DFT results

LDA gives As incorporated on the Sb sublattice in tetragonal La2Sb (I4/mmm, No. 139) (1/10 substitution) a density of states within about 0.4 eV of the Fermi level of 1.124 states/eV per atom. WC predicts that orthorhombic Au2AgLi (F222, No. 22) has a density of states within about 0.4 eV of the Fermi level of 0.247 states/eV per atom. PBEsol+U predicts that orthorhombic NbRuO4 (Cmmm, No. 65) has a density of states within about 0.4 eV of the Fermi level of 0.652 states/eV per atom, a spin polarisation near the Fermi level of -8.19 % and a largest spin moment on one atom of 0.140 μB. revPBE gives Ga incorporated on the Si sublattice (site 3 of 7) in monoclinic Si7CGe6 (Cm, No. 8) (with 7.14% gallium) a density of states within about 0.4 eV of the Fermi level of 0.132 states/eV per atom.